- HfVS$_2$Se$_2$ (space group P2/m): HSE06+D3(BJ) cell volume per atom 20.2 Å3/atom
- Sn$_3$Se$_2$ (tin selenide) (space group I4/mmm): rVV10 density of electronic states g(E) within roughly 0.2 eV on either side of the Fermi level 0.335 states/eV per atom
- Be$_2$CdSe$_3$ (beryllium cadmium selenide) (space group Cc): OFR2 formation energy from the elements -0.77 eV/atom
- SnZn$_4$Se$_5$ (tin zinc selenide) (space group I$\bar{4}$): AM05 directionally averaged hole effective mass (harmonic mean) 0.891 m_0
- PtNi$_2$Si$_4$ (platinum nickel silicide) (space group R$\bar{3}$m), under 6 GPa: DFT-HSE06 calculated energy band gap 0.00 eV
- Ba$_2$SeH$_2$ (space group P$\bar{3}$m1), under 2 GPa: mBEEF cell volume per atom 26.5 Å3/atom
- MoNi$_3$ intermetallic (space group Pm$\bar{3}$n): DFT-PBEsol lowest zone-centre optic mode frequency (negative when imaginary) 106.8 1/cm
- AgCdICl2 (space group Cm): DFT-HSE06 calculated energy band gap 2.52 eV
- Ga$_2$AlPAs$_2$ (space group I$\bar{4}$m2): BEEF-vdW elastic modulus C$_{13}$ 45.97 GPa, elastic modulus C$_{33}$ 107.4 GPa, elastic modulus C$_{44}$ 51.06 GPa, Poisson's ratio ν$_H$ in the Hill approximation 0.237, calculated Vickers hardness (empirical relation) 6.382 GPa, polycrystalline longitudinal sound velocity 5.409 km s⁻¹
- W2CoNi (space group Pmm2), on the lattice of W2RuNi: DFT-HSE06 lowest zone-centre optic mode frequency (negative when imaginary) 54.97 1/cm
- LaCuO$_2$ (lanthanum copper oxide) (space group P6$_3$/mmc), under biaxial strain of +0.5% in the (0001) plane: PBE0 calculated energy band gap 4.63 eV
- KMgBi intermetallic (space group P4/nmm): PET-MAD-S 1.6 (machine-learned potential) cell volume per atom 33.5 Å3/atom